r²SCAN+rVV10 predicts that Li substituting for Al at the 180° domain wall on (10-10) in wurtzite AlN (inversion boundary IDB* with zigzag structure, defect with q = -2, periodic wall area 93 Å² per defect) has a shortest bond distance around Li at the energetically preferred domain-wall site of 1.97 Å, a Bader partial charge of the lithium atom at its most favorable site at the domain wall of 0.87 e, a shortest bond length of Li in the energetically favoured domain of 2.01 Å and a Bader charge on Li in the energetically favoured domain of 0.87 e.